formula	space group	functional	result
ordered SrCuInSe1.5S1.5	Cm	r2SCAN meta-GGA	ΔH_mix relative to SrCuInS3 (Cmcm) and SrCuInSe3 (Cmcm) 4.52 meV atom⁻¹
ordered Ba0.5Sr0.5PtAl6	I4/mmm	r2SCAN meta-GGA	electronic DOS in a window of about ±0.4 eV centered on the Fermi energy 0.258 states/eV per atom; ΔH_mix relative to BaPtAl6 (P4/mmm) and SrPtAl6 (P4/mmm) 0.960 meV atom⁻¹